DFT results

Formula; Symmetry; Case; Method; Remark; Result
BrH2Tl3; #71; external pressure of 1.5 GPa; DFT (LDA); without LO-TO splitting; maximum zone-center phonon frequency (no LO-TO splitting) 853 cm^-1
stannite Cu2HgSiTe4; #121; uniaxial [100] strain of +1.6%, laterally clamped; DFT-r2SCAN; -; "total energy per atom referenced to zero strain 1.638 meV/atom; axial stress under uniaxial loading (tensile positive) 1.159 GPa"
TaIr; P4/mmm; -; DFT-PBEsol; without LO-TO splitting; maximum zone-center phonon frequency (no LO-TO splitting) 179 cm^-1
CaRh2GaGe; I4mm; -; DFT-r2SCAN; -; "ρ_ph(300 K) in the ab plane 21.15 μΩ cm; phonon-limited resistivity along the c axis at 300 K 12.01 μΩ cm; electron-phonon coupling constant λ 0.289; mean free path l_e of conduction electrons at 300 K 9.265 nm"